{"compound": "MgRhZn", "space_group": "I4/mmm", "method": "r²SCAN-L", "remark": "doubtful: it includes the strain energy of another functional's geometry", "formation energy [eV atom⁻¹]": -0.3}
{"compound": "MgSc2Sn2", "space_group": "P4/mbm", "system": "neutral Mg vacancy, 30-atom cell, from the pure elements", "method": "PBEsol", "defect formation enthalpy ΔHf [eV]": 1.4}